At the r2SCAN+rVV10 level, GaMnInF6 [P312] (-3% (0001) biaxial strain) shows an atomic volume of 15.8 Å³/atom.